Computed values

amorphous Ta2O5 network, reaction Ta-O + CH3OH → Ta-OCH3 + H-O of one molecule with one Ta-O bond, at one 2.03 Å bond picked as typical, with the attacked Ta bonded to 6 O, and the leaving O to 3 Ta at angles of 130° and 135° to the bond, at the transition state
functional: r2SCAN+rVV10
remark: a learned potential made the glass; other bonds change too; the attacked bond doesn't fully break
Bader effective charge of the Ta being attacked: 3.02 e
Bader charge of the leaving oxygen: -1.27 e
q_Bader(O of the molecule): -1.22 e
Bader effective charge of the H atom that undergoes transfer: 0.64 e